When gaseous SiBr3OCH2CH3 is calculated with ωB97X-D3(BJ), the dipole moment is 2.15 D.